Relaxed structures from a DFT study of dicobalt hexacarbonyl tert-butylacetylene adsorbed on bare Al(111)

They can include metastable forms and reference structures, such as a clean host or a free molecule. Learned potentials proposed many of the starting structures, and made any amorphous part.

A slab (Al64C12Co2H10O6), relaxed in r2SCAN+rVV10 with the first 32 atoms held:
94
Lattice="11.281 0 0 -5.6405 9.7697 0 0 0 31" pbc="T T F"
Al 0 1.628 5
Al 2.82 1.628 5
Al 5.641 1.628 5
Al 8.461 1.628 5
Al -1.41 4.071 5
Al 1.41 4.071 5
Al 4.23 4.071 5
Al 7.051 4.071 5
Al -2.82 6.513 5
Al 0 6.513 5
Al 2.82 6.513 5
Al 5.641 6.513 5
Al -4.23 8.956 5
Al -1.41 8.956 5
Al 1.41 8.956 5
Al 4.23 8.956 5
Al 1.41 0.814 7.303
Al 4.23 0.814 7.303
Al 7.051 0.814 7.303
Al 9.871 0.814 7.303
Al 0 3.257 7.303
Al 2.82 3.257 7.303
Al 5.641 3.257 7.303
Al 8.461 3.257 7.303
Al -1.41 5.699 7.303
Al 1.41 5.699 7.303
Al 4.23 5.699 7.303
Al 7.051 5.699 7.303
Al -2.82 8.141 7.303
Al 0 8.141 7.303
Al 2.82 8.141 7.303
Al 5.641 8.141 7.303
Al -0.001 0.001 9.586
Al 2.796 0.014 9.601
Al 8.45 0.002 9.602
Al 4.21 2.438 9.603
Al 7.043 2.442 9.618
Al -1.418 2.455 9.612
Al 1.398 2.453 9.596
Al -0.007 4.942 9.621
Al 2.82 4.889 9.582
Al 5.628 4.892 9.598
Al 8.443 4.9 9.606
Al 1.371 7.324 9.635
Al 4.213 7.323 9.599
Al 7.035 7.337 9.601
Al -1.402 7.336 9.654
Al -0.021 9.766 9.663
Al -0.011 1.637 11.915
Al 2.793 1.649 11.93
Al 5.614 1.664 11.936
Al -1.423 4.103 11.883
Al 1.387 4.104 11.865
Al 4.213 4.087 11.9
Al 7.028 4.086 11.93
Al -2.828 6.536 11.921
Al 2.77 6.532 11.904
Al 5.612 6.515 11.921
Al -4.272 8.984 11.896
Al 1.427 8.992 11.934
Al 4.241 8.963 11.884
Al 8.454 1.661 11.956
Al -1.457 8.997 11.96
Al -0.056 7.754 13.865
H 0.031 4.99 14.407
C 0.173 6.032 14.705
H 2.43 4.46 14.991
O 3.465 8.417 15.123
O -3.03 9.053 15.253
C -2.264 8.206 15.408
O 5.401 1.201 15.455
O 8.291 4.591 15.546
C 2.375 8.366 15.491
C 5.796 0.162 15.744
C -2.314 5.498 15.727
H 3.364 5.753 15.755
H 0.234 3.652 16.022
C 2.721 4.893 15.952
C 0.72 6.344 15.956
Co -1.261 6.869 15.996
Co 0.783 8.334 16.159
H 3.306 4.15 16.497
C 1.482 5.294 16.773
C 0.601 4.048 16.971
H 1.188 3.263 17.452
H -0.257 4.272 17.607
C -1.395 6.956 17.747
C 1.03 8.629 17.912
C 1.942 5.779 18.143
H 2.648 6.606 18.056
H 2.45 4.966 18.666
H 1.104 6.098 18.764
O -1.536 7.005 18.882
O 1.22 8.975 18.985

A slab (Al64C12Co2H10O6), relaxed in r2SCAN+rVV10 with the first 32 atoms held:
94
Lattice="11.281 0 0 -5.6405 9.7697 0 0 0 31" pbc="T T F"
Al 0 1.628 5
Al 2.82 1.628 5
Al 5.641 1.628 5
Al 8.461 1.628 5
Al -1.41 4.071 5
Al 1.41 4.071 5
Al 4.23 4.071 5
Al 7.051 4.071 5
Al -2.82 6.513 5
Al 0 6.513 5
Al 2.82 6.513 5
Al 5.641 6.513 5
Al -4.23 8.956 5
Al -1.41 8.956 5
Al 1.41 8.956 5
Al 4.23 8.956 5
Al 1.41 0.814 7.303
Al 4.23 0.814 7.303
Al 7.051 0.814 7.303
Al 9.871 0.814 7.303
Al 0 3.257 7.303
Al 2.82 3.257 7.303
Al 5.641 3.257 7.303
Al 8.461 3.257 7.303
Al -1.41 5.699 7.303
Al 1.41 5.699 7.303
Al 4.23 5.699 7.303
Al 7.051 5.699 7.303
Al -2.82 8.141 7.303
Al 0 8.141 7.303
Al 2.82 8.141 7.303
Al 5.641 8.141 7.303
Al 2.801 0.009 9.616
Al 5.628 0.006 9.598
Al 8.454 0.007 9.613
Al 11.269 0.007 9.624
Al 1.395 2.451 9.626
Al 4.211 2.456 9.612
Al 7.042 2.455 9.607
Al 9.862 2.451 9.625
Al -0.012 4.89 9.625
Al 2.807 4.894 9.627
Al 5.626 4.896 9.624
Al 8.449 4.893 9.62
Al -1.425 7.33 9.613
Al 1.4 7.329 9.616
Al 4.22 7.333 9.627
Al 7.035 7.335 9.626
Al 2.803 1.641 11.949
Al 5.621 1.65 11.893
Al 8.443 1.636 11.941
Al 7.031 4.084 11.942
Al -2.84 6.523 11.947
Al -0.019 6.525 11.947
Al -1.436 8.964 11.912
Al 1.4 8.96 11.913
Al -0.018 1.638 11.962
Al -1.429 4.081 11.959
Al 1.392 4.082 11.964
Al 4.21 4.085 11.954
Al 2.804 6.523 11.961
Al 5.622 6.525 11.968
Al -4.249 8.966 11.961
Al 4.215 8.965 11.955
H 5.662 0.182 14.24
H 7.423 2.585 15.061
H 4.868 3.059 15.127
C 5.666 0.152 15.322
O 2.083 1.188 15.646
O 3.756 9.548 15.612
O 0.986 6.189 15.674
O -2.257 6.809 15.703
C 2.979 0.597 16.044
C 1.029 7.269 16.048
C 2.705 9.337 16.012
C 7.435 2.763 16.141
C -1.882 7.825 16.073
C 4.978 3.223 16.203
H 7.609 3.828 16.308
C 5.824 0.923 16.407
H 5.215 4.278 16.364
H 8.27 2.21 16.574
Co 1.104 8.96 16.611
Co -1.31 9.42 16.63
H 4.024 3.012 16.686
C 6.101 2.348 16.782
C 6.175 2.537 18.295
C 1.398 8.9 18.37
C -1.583 9.474 18.392
H 6.372 3.584 18.532
H 6.976 1.935 18.727
H 5.236 2.252 18.772
O 1.584 8.87 19.496
O -1.752 9.514 19.521

A slab (Al64C12Co2H10O6), relaxed in r2SCAN+rVV10 with the first 32 atoms held:
94
Lattice="11.281 0 0 -5.6405 9.7697 0 0 0 31" pbc="T T F"
Al 0 1.628 5
Al 2.82 1.628 5
Al 5.641 1.628 5
Al 8.461 1.628 5
Al -1.41 4.071 5
Al 1.41 4.071 5
Al 4.23 4.071 5
Al 7.051 4.071 5
Al -2.82 6.513 5
Al 0 6.513 5
Al 2.82 6.513 5
Al 5.641 6.513 5
Al -4.23 8.956 5
Al -1.41 8.956 5
Al 1.41 8.956 5
Al 4.23 8.956 5
Al 1.41 0.814 7.303
Al 4.23 0.814 7.303
Al 7.051 0.814 7.303
Al 9.871 0.814 7.303
Al 0 3.257 7.303
Al 2.82 3.257 7.303
Al 5.641 3.257 7.303
Al 8.461 3.257 7.303
Al -1.41 5.699 7.303
Al 1.41 5.699 7.303
Al 4.23 5.699 7.303
Al 7.051 5.699 7.303
Al -2.82 8.141 7.303
Al 0 8.141 7.303
Al 2.82 8.141 7.303
Al 5.641 8.141 7.303
Al 2.813 0.011 9.608
Al 5.631 0.008 9.629
Al 8.444 0.009 9.63
Al 11.261 0.013 9.612
Al 4.22 2.449 9.616
Al 7.039 2.447 9.63
Al 9.857 2.45 9.626
Al 1.395 2.453 9.621
Al -0.011 4.891 9.624
Al 2.804 4.893 9.622
Al 5.627 4.886 9.609
Al 8.45 4.886 9.616
Al -1.416 7.336 9.616
Al 1.397 7.336 9.627
Al 4.209 7.338 9.613
Al 7.039 7.334 9.596
Al 2.802 1.641 11.939
Al 4.211 4.08 11.94
Al -2.829 6.518 11.91
Al 5.615 6.521 11.898
Al -4.25 8.975 11.895
Al 4.211 8.967 11.947
Al -0.019 1.641 11.955
Al 5.623 1.639 11.962
Al 8.443 1.639 11.972
Al -1.426 4.08 11.959
Al 1.392 4.081 11.962
Al 7.035 4.082 11.951
Al -0.017 6.522 11.96
Al 2.799 6.523 11.955
Al -1.428 8.964 11.951
Al 1.391 8.966 11.971
H -4.266 7.393 14.242
H 4.066 7.568 15.092
H 10.952 0.075 15.164
C -4.223 7.371 15.322
O 2.89 1.021 15.585
O 4.992 4.262 15.622
O -1.936 4.255 15.658
O -0.356 7.156 15.686
C -2.792 4.912 16.037
C 5.828 4.934 16.022
C -2.854 9.73 16
C -1.378 7.516 16.051
C 10.775 0.084 16.244
C 3.932 7.662 16.174
H 9.815 0.572 16.427
C 6.378 7.739 16.417
H 2.999 8.201 16.355
Co 7.142 5.93 16.611
H 3.832 6.663 16.599
Co -2.971 8.092 16.61
H 0.274 0.68 16.718
C 5.104 8.425 16.811
C 4.926 8.475 18.326
C 7.022 5.669 18.372
C -2.823 8.355 18.368
H 3.994 8.985 18.576
H 4.886 7.469 18.748
H 5.746 9.016 18.801
O 6.943 5.51 19.5
O -2.736 8.524 19.494

A slab (Al64C12Co2H10O6), relaxed in r2SCAN+rVV10 with the first 32 atoms held:
94
Lattice="11.281 0 0 -5.6405 9.7697 0 0 0 31" pbc="T T F"
Al 0 1.628 5
Al 2.82 1.628 5
Al 5.641 1.628 5
Al 8.461 1.628 5
Al -1.41 4.071 5
Al 1.41 4.071 5
Al 4.23 4.071 5
Al 7.051 4.071 5
Al -2.82 6.513 5
Al 0 6.513 5
Al 2.82 6.513 5
Al 5.641 6.513 5
Al -4.23 8.956 5
Al -1.41 8.956 5
Al 1.41 8.956 5
Al 4.23 8.956 5
Al 1.41 0.814 7.303
Al 4.23 0.814 7.303
Al 7.051 0.814 7.303
Al 9.871 0.814 7.303
Al 0 3.257 7.303
Al 2.82 3.257 7.303
Al 5.641 3.257 7.303
Al 8.461 3.257 7.303
Al -1.41 5.699 7.303
Al 1.41 5.699 7.303
Al 4.23 5.699 7.303
Al 7.051 5.699 7.303
Al -2.82 8.141 7.303
Al 0 8.141 7.303
Al 2.82 8.141 7.303
Al 5.641 8.141 7.303
Al 8.454 0.006 9.596
Al 4.216 2.446 9.605
Al 7.048 2.444 9.596
Al 1.384 2.455 9.6
Al 9.856 2.451 9.596
Al -2.827 4.928 9.612
Al -0.012 4.888 9.61
Al 2.801 4.892 9.608
Al 5.635 4.905 9.605
Al -1.438 7.311 9.605
Al 1.403 7.333 9.59
Al 4.226 7.338 9.596
Al -2.865 9.749 9.632
Al -5.625 9.754 9.618
Al -0.013 9.768 9.601
Al -4.199 7.349 9.69
Al -0.026 1.648 11.887
Al 2.788 1.629 11.879
Al 5.624 1.625 11.917
Al 8.448 1.64 11.903
Al -1.429 4.101 11.912
Al 1.396 4.077 11.932
Al 4.208 4.069 11.925
Al 7.039 4.09 11.871
Al -0.023 6.511 11.877
Al 2.805 6.521 11.914
Al 5.634 6.519 11.92
Al -1.456 8.916 11.881
Al 1.398 8.96 11.907
Al 4.213 8.961 11.875
Al -4.262 8.901 12.427
Al -2.825 6.482 12.663
C -4.156 9.219 14.395
H 1.156 0.486 14.549
H 3.654 1.197 14.732
O 7.914 3.903 14.948
C 8.075 5.043 14.978
O -0.082 7.172 15.016
O 5.031 5.241 15.084
C -1.227 7.043 15.063
C 5.531 6.279 15.171
O 3.734 9.464 15.233
H -0.837 9.694 15.164
Co -2.907 6.743 15.351
C -3.379 8.726 15.449
C 4.671 8.818 15.383
C 4.086 0.641 15.568
Co 6.11 7.875 15.645
H 1.58 1.614 16.057
H 4.634 1.348 16.195
C -2.659 9.721 16.388
C 2.015 1.046 16.879
C -2.831 6.324 17.079
C 6.026 7.88 17.411
H -1.247 8.37 17.371
H 1.206 0.625 17.477
H 2.567 1.751 17.504
C -2.019 9.097 17.626
O -2.757 5.891 18.133
H 4.099 0.112 18.215
H -2.759 8.617 18.268
O 5.858 7.874 18.544

A slab (Al64C12Co2H10O6), relaxed in r2SCAN+rVV10 with the first 32 atoms held:
94
Lattice="11.281 0 0 -5.6405 9.7697 0 0 0 31" pbc="T T F"
Al 0 1.628 5
Al 2.82 1.628 5
Al 5.641 1.628 5
Al 8.461 1.628 5
Al -1.41 4.071 5
Al 1.41 4.071 5
Al 4.23 4.071 5
Al 7.051 4.071 5
Al -2.82 6.513 5
Al 0 6.513 5
Al 2.82 6.513 5
Al 5.641 6.513 5
Al -4.23 8.956 5
Al -1.41 8.956 5
Al 1.41 8.956 5
Al 4.23 8.956 5
Al 1.41 0.814 7.303
Al 4.23 0.814 7.303
Al 7.051 0.814 7.303
Al 9.871 0.814 7.303
Al 0 3.257 7.303
Al 2.82 3.257 7.303
Al 5.641 3.257 7.303
Al 8.461 3.257 7.303
Al -1.41 5.699 7.303
Al 1.41 5.699 7.303
Al 4.23 5.699 7.303
Al 7.051 5.699 7.303
Al -2.82 8.141 7.303
Al 0 8.141 7.303
Al 2.82 8.141 7.303
Al 5.641 8.141 7.303
Al 8.478 0.005 9.589
Al 1.385 2.442 9.615
Al 4.211 2.433 9.601
Al 7.059 2.43 9.576
Al 9.851 2.448 9.583
Al -2.815 4.917 9.594
Al -0.026 4.882 9.587
Al 2.819 4.895 9.6
Al 5.642 4.896 9.598
Al 1.408 7.337 9.579
Al 4.231 7.343 9.601
Al 0.022 9.763 9.568
Al -4.224 7.349 9.729
Al -1.431 7.332 9.661
Al -2.852 9.748 9.651
Al -5.615 9.767 9.657
Al 7.048 3.982 11.821
Al 0.054 6.502 11.844
Al 2.768 1.626 11.896
Al 5.654 1.614 11.908
Al 8.434 1.642 11.889
Al -0.074 1.754 11.922
Al 4.209 4.042 11.922
Al -1.458 4.135 11.947
Al 1.399 4.097 11.893
Al 2.819 6.514 11.93
Al 5.536 6.471 11.932
Al 1.432 8.943 11.907
Al 4.217 8.992 11.919
Al -1.332 9.051 11.902
Al -2.876 6.505 12.133
O -2.291 8.054 13.121
O 6.805 6.713 13.267
Al 0.787 0.121 13.685
C -3.244 8.55 14.012
C -4.402 7.836 14.088
H -1.875 6.615 15.44
C 1.946 1.709 15.561
H 7.873 5.729 15.58
Co -3.278 9.76 15.568
C 4.096 0.106 15.69
O 5.242 0.178 15.664
O 1.718 2.829 15.689
Co 5.948 8.534 15.671
C 4.625 9.708 15.693
O 9.387 0.668 15.829
C 5.045 7.064 15.912
O 4.455 6.081 15.961
C -2.542 6.098 16.135
H -2.006 5.237 16.539
C -3.705 8.234 16.775
C -4.333 9.326 17.185
C -2.971 7.026 17.273
H -1.01 7.98 17.39
H 6.507 5.878 17.725
C -1.73 7.496 18.048
H 1.019 0.119 18.056
C 7.386 6.266 18.238
H -1.241 6.633 18.505
H 7.927 5.421 18.668
H -2.005 8.197 18.838
H 7.055 6.915 19.051

A slab (Al64C12Co2H10O6), relaxed in rev-vdW-DF2 with the first 32 atoms held:
94
Lattice="11.4311 0 0 -5.7155 9.8996 0 0 0 31.4123" pbc="T T F"
Al 0 1.65 5.066
Al 2.857 1.65 5.066
Al 5.716 1.65 5.066
Al 8.573 1.65 5.066
Al -1.429 4.125 5.066
Al 1.429 4.125 5.066
Al 4.286 4.125 5.066
Al 7.145 4.125 5.066
Al -2.857 6.6 5.066
Al 0 6.6 5.066
Al 2.857 6.6 5.066
Al 5.716 6.6 5.066
Al -4.286 9.075 5.066
Al -1.429 9.075 5.066
Al 1.429 9.075 5.066
Al 4.286 9.075 5.066
Al 1.429 0.825 7.4
Al 4.286 0.825 7.4
Al 7.145 0.825 7.4
Al 10.002 0.825 7.4
Al 0 3.3 7.4
Al 2.858 3.3 7.4
Al 5.716 3.3 7.4
Al 8.573 3.3 7.4
Al -1.429 5.775 7.4
Al 1.429 5.775 7.4
Al 4.286 5.775 7.4
Al 7.145 5.775 7.4
Al -2.857 8.249 7.4
Al 0 8.249 7.4
Al 2.858 8.249 7.4
Al 5.716 8.249 7.4
Al 4.287 2.478 9.738
Al 7.16 2.476 9.732
Al -1.424 7.41 9.738
Al 1.443 7.409 9.741
Al -2.859 9.895 9.742
Al 0.008 9.892 9.718
Al 2.878 9.893 9.738
Al -1.414 2.471 9.757
Al 1.435 2.471 9.759
Al -2.848 4.945 9.751
Al 0.011 4.939 9.757
Al 2.867 4.945 9.762
Al 5.722 4.95 9.755
Al -4.282 7.418 9.758
Al 4.301 7.416 9.759
Al -5.705 9.892 9.758
Al 5.734 1.647 12.048
Al 0.02 1.636 12.142
Al 2.878 1.639 12.114
Al 8.594 1.633 12.104
Al -1.41 4.111 12.134
Al 1.449 4.114 12.145
Al 4.305 4.117 12.128
Al 7.163 4.114 12.11
Al -2.84 6.585 12.121
Al 0.019 6.588 12.113
Al 2.881 6.586 12.138
Al 5.737 6.587 12.147
Al -4.268 9.061 12.135
Al -1.42 9.057 12.062
Al 1.459 9.053 12.062
Al 4.311 9.059 12.13
H 5.772 0.049 14.36
H 7.672 2.39 15.126
H 5.143 3.008 15.191
C 5.782 0.043 15.451
O 3.806 9.356 15.747
O 2.225 1.268 15.763
O 0.854 6.152 15.84
O -2.41 6.948 15.909
C 3.102 0.641 16.174
C 7.698 2.584 16.211
C 0.944 7.238 16.211
C 2.735 9.217 16.153
C 5.264 3.18 16.273
C -1.968 7.953 16.257
H 7.932 3.65 16.361
H 5.559 4.23 16.421
C 5.987 0.831 16.521
H 8.513 1.991 16.651
H 4.291 3.027 16.762
Co 1.105 8.941 16.759
Co -1.3 9.537 16.779
C 6.343 2.251 16.868
C 6.434 2.469 18.381
C 1.41 8.883 18.529
H 6.696 3.515 18.596
C -1.577 9.647 18.552
H 7.207 1.827 18.828
H 5.475 2.25 18.873
O 1.609 8.849 19.661
O -1.76 9.725 19.684

A slab (Al64C12Co2H10O6), relaxed in vdW-DF2 with the first 32 atoms held:
94
Lattice="11.5698 0 0 -5.7849 10.0198 0 0 0 31.7936" pbc="T T F"
Al 0 1.67 5.128
Al 2.892 1.67 5.128
Al 5.785 1.67 5.128
Al 8.678 1.67 5.128
Al -1.446 4.175 5.128
Al 1.446 4.175 5.128
Al 4.338 4.175 5.128
Al 7.231 4.175 5.128
Al -2.892 6.68 5.128
Al 0 6.68 5.128
Al 2.892 6.68 5.128
Al 5.785 6.68 5.128
Al -4.338 9.185 5.128
Al -1.446 9.185 5.128
Al 1.446 9.185 5.128
Al 4.338 9.185 5.128
Al 1.446 0.835 7.49
Al 4.338 0.835 7.49
Al 7.231 0.835 7.49
Al 10.124 0.835 7.49
Al 0 3.34 7.49
Al 2.892 3.34 7.49
Al 5.785 3.34 7.49
Al 8.678 3.34 7.49
Al -1.446 5.845 7.49
Al 1.446 5.845 7.49
Al 4.338 5.845 7.49
Al 7.231 5.845 7.49
Al -2.892 8.349 7.49
Al 0 8.349 7.49
Al 2.892 8.349 7.49
Al 5.785 8.349 7.49
Al 4.351 2.505 9.85
Al 7.263 2.501 9.847
Al -1.43 7.486 9.841
Al -2.888 10.008 9.847
Al 0.025 10.004 9.822
Al -1.417 2.492 9.883
Al 1.463 2.495 9.882
Al -2.871 4.995 9.868
Al 0.026 4.987 9.877
Al 2.916 4.997 9.889
Al 5.803 5.003 9.877
Al -4.326 7.498 9.874
Al 1.478 7.488 9.857
Al 4.366 7.497 9.888
Al -5.765 10.004 9.883
Al 2.93 10.004 9.859
Al 5.821 1.655 12.177
Al -1.425 9.151 12.172
Al 1.485 9.155 12.209
Al 0.038 1.643 12.319
Al 2.932 1.646 12.256
Al 8.713 1.644 12.27
Al -1.411 4.151 12.299
Al 1.487 4.154 12.322
Al 4.378 4.154 12.295
Al 7.267 4.152 12.268
Al -2.859 6.652 12.264
Al 0.034 6.657 12.256
Al 2.933 6.656 12.313
Al 5.824 6.655 12.318
Al -4.305 9.157 12.289
Al 4.377 9.157 12.31
H 5.626 0.093 14.645
H 7.463 2.49 15.507
H 4.897 3.041 15.542
C 5.614 0.045 15.723
O 1.94 1.184 15.977
O 0.72 6.197 15.992
O -2.625 6.919 16.013
O 3.648 9.554 16.003
C 2.813 0.559 16.4
C 0.792 7.272 16.404
C -2.228 7.927 16.409
C 2.588 9.36 16.417
C 7.462 2.636 16.591
C 4.989 3.168 16.625
C 5.777 0.802 16.808
H 7.661 3.692 16.793
H 5.251 4.211 16.824
H 8.277 2.05 17.02
Co 0.917 9.005 17.022
Co -1.609 9.554 17.016
H 4.016 2.971 17.08
C 6.089 2.233 17.21
C 6.145 2.403 18.747
C 1.199 8.902 18.845
C -1.917 9.59 18.837
H 6.368 3.442 19.001
H 6.923 1.773 19.184
H 5.191 2.139 19.208
O 1.374 8.845 19.981
O -2.106 9.621 19.972

A slab (Al64C12Co2H10O6), relaxed in rev-vdW-DF2 with the first 32 atoms held:
94
Lattice="11.4311 0 0 -5.7155 9.8996 0 0 0 31.4123" pbc="T T F"
Al 0 1.65 5.066
Al 2.857 1.65 5.066
Al 5.716 1.65 5.066
Al 8.573 1.65 5.066
Al -1.429 4.125 5.066
Al 1.429 4.125 5.066
Al 4.286 4.125 5.066
Al 7.145 4.125 5.066
Al -2.857 6.6 5.066
Al 0 6.6 5.066
Al 2.857 6.6 5.066
Al 5.716 6.6 5.066
Al -4.286 9.075 5.066
Al -1.429 9.075 5.066
Al 1.429 9.075 5.066
Al 4.286 9.075 5.066
Al 1.429 0.825 7.4
Al 4.286 0.825 7.4
Al 7.145 0.825 7.4
Al 10.002 0.825 7.4
Al 0 3.3 7.4
Al 2.858 3.3 7.4
Al 5.716 3.3 7.4
Al 8.573 3.3 7.4
Al -1.429 5.775 7.4
Al 1.429 5.775 7.4
Al 4.286 5.775 7.4
Al 7.145 5.775 7.4
Al -2.857 8.249 7.4
Al 0 8.249 7.4
Al 2.858 8.249 7.4
Al 5.716 8.249 7.4
Al 1.407 2.476 9.74
Al 4.268 2.462 9.734
Al 7.159 2.46 9.709
Al 9.982 2.479 9.698
Al -0.023 4.947 9.71
Al -2.848 4.981 9.711
Al 2.862 4.96 9.733
Al 5.723 4.954 9.731
Al 1.433 7.432 9.696
Al 4.291 7.43 9.718
Al 0.04 9.897 9.684
Al 2.89 9.899 9.709
Al -1.446 7.429 9.778
Al -5.68 9.889 9.788
Al -2.896 9.866 9.787
Al -4.278 7.448 9.911
Al 2.826 1.624 12.05
Al 8.565 1.654 12.047
Al 7.153 4.025 11.991
Al 0.063 6.592 11.986
Al -1.325 9.168 12.038
Al 5.75 1.622 12.085
Al -0.068 1.804 12.06
Al 1.437 4.149 12.053
Al 4.284 4.072 12.11
Al -1.477 4.206 12.113
Al 5.611 6.543 12.111
Al 2.874 6.587 12.097
Al 1.478 9.048 12.066
Al 4.305 9.092 12.067
Al -2.92 6.579 12.297
O -2.318 8.161 13.259
O 6.908 6.8 13.458
Al 0.806 0.111 13.788
C -3.279 8.673 14.14
C -4.439 7.951 14.243
Co 2.417 0.018 15.68
O 5.318 0.172 15.739
C 2.004 1.751 15.653
H -3.291 5.912 15.725
H -1.772 6.855 15.659
C 4.162 0.117 15.78
O 1.784 2.883 15.771
Co 6.062 8.686 15.821
C 4.74 9.879 15.832
O 9.575 0.721 15.97
O 4.518 6.246 16.133
C 5.136 7.222 16.077
C -2.457 6.309 16.326
H -1.908 5.455 16.751
C -3.722 8.407 16.93
C -4.354 9.511 17.32
C -2.971 7.215 17.453
H -1.052 8.262 17.67
H 6.681 5.98 17.812
H 1.078 0.198 18.187
C -1.779 7.723 18.291
C 7.519 6.411 18.374
H 8.079 5.584 18.836
H -1.264 6.866 18.75
H -2.119 8.395 19.092
H 7.113 7.046 19.174

A slab (Al64C12Co2H10O6), relaxed in vdW-DF2 with the first 32 atoms held:
94
Lattice="11.5698 0 0 -5.7849 10.0198 0 0 0 31.7936" pbc="T T F"
Al 0 1.67 5.128
Al 2.892 1.67 5.128
Al 5.785 1.67 5.128
Al 8.678 1.67 5.128
Al -1.446 4.175 5.128
Al 1.446 4.175 5.128
Al 4.338 4.175 5.128
Al 7.231 4.175 5.128
Al -2.892 6.68 5.128
Al 0 6.68 5.128
Al 2.892 6.68 5.128
Al 5.785 6.68 5.128
Al -4.338 9.185 5.128
Al -1.446 9.185 5.128
Al 1.446 9.185 5.128
Al 4.338 9.185 5.128
Al 1.446 0.835 7.49
Al 4.338 0.835 7.49
Al 7.231 0.835 7.49
Al 10.124 0.835 7.49
Al 0 3.34 7.49
Al 2.892 3.34 7.49
Al 5.785 3.34 7.49
Al 8.678 3.34 7.49
Al -1.446 5.845 7.49
Al 1.446 5.845 7.49
Al 4.338 5.845 7.49
Al 7.231 5.845 7.49
Al -2.892 8.349 7.49
Al 0 8.349 7.49
Al 2.892 8.349 7.49
Al 5.785 8.349 7.49
Al 5.845 0.001 9.791
Al 8.706 0.009 9.806
Al 7.244 2.499 9.831
Al 10.11 2.498 9.826
Al -2.885 5.026 9.819
Al -0.026 4.989 9.819
Al 1.444 7.51 9.796
Al 4.331 7.526 9.823
Al 1.41 2.477 9.91
Al 4.334 2.499 9.858
Al 2.9 5.011 9.868
Al 5.79 5.019 9.866
Al -1.463 7.516 9.892
Al -5.743 10.017 9.919
Al -2.91 9.99 9.917
Al -4.322 7.535 9.997
Al 0.05 6.65 12.106
Al 2.961 1.683 12.205
Al 8.658 1.707 12.203
Al 7.238 4.105 12.152
Al 1.446 4.172 12.206
Al 1.469 9.151 12.189
Al 4.277 9.228 12.164
Al -1.318 9.299 12.201
Al 5.852 1.662 12.262
Al -0.084 1.78 12.332
Al 4.362 4.142 12.31
Al -1.512 4.257 12.274
Al 2.858 6.635 12.274
Al 5.584 6.671 12.261
Al -2.989 6.685 12.465
O -2.339 8.269 13.407
O 6.931 7.044 13.53
Al 1.09 0.37 14.177
C -3.293 8.806 14.338
C -4.498 8.168 14.397
H 7.98 5.819 15.799
H -1.994 6.598 15.79
Co 6.157 8.817 16.09
O -0.207 9.678 16.101
Co -3.152 9.891 16.09
C 10.687 0.116 16.218
O 4.396 6.452 16.159
C 5.087 7.38 16.201
C -1.361 9.761 16.169
C 2.431 1.674 16.259
O 9.854 0.904 16.396
C -2.723 6.073 16.414
O 2.365 2.811 16.475
H -2.266 5.141 16.756
C -3.764 8.256 17.224
C -3.138 6.936 17.632
C -4.288 9.358 17.715
H 6.525 5.868 17.915
H -1.107 7.74 17.929
C 7.404 6.147 18.497
C -1.883 7.235 18.506
H -4.525 9.879 18.627
H 7.868 5.231 18.869
H -1.468 6.295 18.879
H 7.077 6.741 19.353
H -2.143 7.862 19.361
